Simulation summary

ordered CdS0.6Te0.4 in I-4m2, no. 119, -0.75% uniaxial strain parallel to [001] | Stillinger-Weber (force field) | volume per atom 28.1 Å³ per atom
BaAl2AgGe in I4mm, no. 107 | DFT (PBEsol) | volume per atom 22.0 Å³ per atom
YCuAl in P-62m | SevenNet-0 (machine-learned potential) | volume per atom 19.2 Å³ per atom
RuPb2 in I4/mcm | r2SCAN-L | volume per atom 22.3 Å³ per atom